HSE06 with spin–orbit coupling predicts that electrons in BaAu₂SnSeS₃ (#1) has a highest power factor over relaxation time (300 K) of 6.0 ×10¹⁰ W/(m K² s), a highest power factor over relaxation time (600 K) of 12 ×10¹⁰ W/(m K² s) and a highest power factor over relaxation time (900 K) of 17 ×10¹⁰ W/(m K² s).
HSE06 predicts that YNbRh2Bi2 (Pmn21) has an electronic permittivity of 17.8, a refractive index of 4.21, a birefringence of 0.026, a reflectance below the gap of 0.380 and an electronic polarisability of 27.1 Å³ per formula unit.